MnFe2Ge3 (space group Cmmm), Al substituting for Ge (site 2 of 2), 1 in 18 / r2SCAN / density of states within about 0.4 eV of the Fermi level: 0.510 states/eV per atom / spin polarisation near the Fermi level: 11.64 % / net spin moment of the cell: 37.7 μB / largest spin moment on one atom: 2.729 μB
scheelite-type VLuO4, Cd replacing vanadium (Cd_{V}), 1 out of 4 / r2SCAN / lattice constant a: 5.106 Å / lattice constant c: 11.04 Å / mean distance from the doped site to its 4 nearest neighbours: 2.132 Å / change in volume per atom: 5.990 %
monoclinic Ga4BAs3Sb2 (space group #8), neutral vacant Ga site (Va_{Ga}) (site 2 of 4), 30-atom supercell / LDA / computed widest gap near the Fermi level: 0.285 eV / computed gap between filled and empty levels: 0.000 eV
tetragonal Al2AuSc3 (space group #123), (110)-oriented surface, slab thickness = 7.2 Å / AM05 / density of states within about 0.2 eV of the Fermi level: 0.986 states/eV per atom
hexagonal SnAgY (space group #186) / WC (remark: doubtful: it includes the strain energy of another functional's geometry) / formation energy: -0.67 eV per atom
orthorhombic Fe2MoCr3 (space group #38) / MACE-MPA-0 (machine-learned potential) / shear modulus (Hill average): 93.55 GPa / Young's modulus (Hill average): 241.4 GPa / highest zone-centre vibration of the computed cell: 259.1 cm⁻¹ / Poisson's ratio (Hill average): 0.290 / longitudinal speed of sound in a polycrystal: 6.270 km/s / transverse speed of sound in a polycrystal: 3.408 km/s
rhombohedral TiSe2 (space group #166) / N12 / density of states within about 0.2 eV of the Fermi level: 0.314 states/eV per atom / mean Fermi velocity: 3.581 10⁵ m/s
tetragonal Zn2RhTa (space group #99), neutral Zn antisite on the Rh site (Zn_{Rh}), 32-atom host supercell, chemical potentials taken from the elemental phases / r2SCAN / formation energy: 1.45 eV
NbW3 (space group Fm-3m) / HSE06 / density of states within about 0.2 eV of the Fermi level: 0.332 states/eV per atom / mean Fermi velocity: 9.256 10⁵ m/s
monoclinic Fe4Nb2Zr2As3P (space group #6) / HSE03 (remark: doubtful: it includes the strain energy of another functional's geometry) / energy of mixing from ZrNbFe2P2 and ZrNbFe2As2 in the Pmn21 structure: 6.056 meV/atom
Ti6PdBi (space group Pm-3), neutral Bi vacancy, 32-atom cell, from the pure elements / optB86b-vdW (remark: doubtful: it includes the strain energy of another functional's geometry) / formation energy: 3.35 eV
1T'-TaTe2 (space group C2/m), La substituting for Ta (site 2 of 2), 11.1% La / HSE03 (remark: doubtful: the cells may differ in a second way, such as a distortion that only some of them made, so their differences needn't come from the stated change) / density of states within about 0.4 eV of the Fermi level: 0.379 states/eV per atom
triclinic Ba2N2At (space group #2), Eu replacing Ba (Eu_{Ba}), 1 out of 12 / r2SCAN (remark: doubtful: it includes the strain energy of another functional's geometry) / substitution energy: -0.09 eV
tetragonal AgPd2Se4 (space group #141), Au replacing Ag (Au_{Ag}), 1 out of 4 / rev-vdW-DF2 (remark: doubtful: it includes the strain energy of another functional's geometry) / substitution energy: 0.11 eV
tetragonal BiSrLi (space group #129), (100)-oriented surface, slab thickness = 7.2 Å / PBEsol / mean distance to the nearest neighbour: 2.911 Å / distance between the film's outermost nuclei: 7.020 Å / shortest distance between two atoms: 2.644 Å
ilmenite-type TiNiO3, As replacing Ni (As_{Ni}), 1 out of 8 / BEEF-vdW (remark: not the ground state; doubtful: it includes the strain energy of another functional's geometry) / substitution energy: 0.86 eV